Li2Se(111) with a Nb(110) overlayer
functional: r2SCAN+rVV10
shortest distance across: 2.75 Å
interface dipole: 2.54 eV

In0.6875Ga0.3125As0.8125P0.1875/In0.0625Al0.9375As on InP(110)
functional: HSE06+SOC
electron barrier from the first layer into the second: 0.789 eV
hole barrier from the first layer into the second: 0.334 eV
calculated first layer's gap: 0.674 eV
calculated second layer's gap: 1.80 eV

Pt(100)/NaCl(100), coincidence cell 2
functional: r2SCAN+rVV10 with HSE06 band edges
remark: this method failed a lab check: a barrier's change between two metals on one substrate
electron barrier: 2.77 eV
hole barrier: 3.91 eV

Ta4NiP (Pmc21)
functional: DFT (r2SCAN)
shear modulus: 90 GPa
Young's modulus: 240 GPa